Calculated properties

Formula; Space group; System; Method; Remark; ΔEf [eV atom⁻¹]; lab value
orthorhombic LaAuAlGa₂; Imm2; -; PBEsol; -; -0.7; -
orthorhombic Ag₂SiSTe₂; Cmc2₁; -; PBEsol; -; -0.1; -
tetragonal MgY₃Al₂; P4/mmm; -; PET-OMat-S (machine-learned potential); -; -0.3; -
orthorhombic Mo₄Rh₂CoNi; Pmm2; m/n superlattice, m = 1, n = 1; rSCAN; doubtful: it includes the strain energy of another functional's geometry; 0.0; -
rhombohedral Eu₂Ir₃Pt; R3̄m; -; SOGGA; -; -0.6; -
orthorhombic CaMgPb₂P₄; P222₁; m/n superlattice, m = 2, n = 2; PBEsol; -; -0.1; -
rocksalt HfN; -; -; PBEsol; -; -1.9; formation enthalpy -88.2 kcal/mol (B1, 298 K)
ZrTiPt2Ni2Cd2; P-4m2; 2 + 2 superlattice; MACE-MPA-0 (machine-learned potential); -; -0.5; -